a single V adatom on Pt(100) / r2SCAN+rVV10 (remark: functionals disagree on its spin) / minimum adatom–Pt distance at the TS of the lowest-barrier hop: 2.29 Å / Δz from the clean surface's topmost atom, at the saddle point of the hop with the lowest activation energy: 1.73 Å / net Bader charge at the saddle point of the lowest-energy hopping path: 1.12 e / magnitude of the Hirshfeld atomic spin population N↑ − N↓ of the adatom at the easiest hop's saddle point: 2.22 μB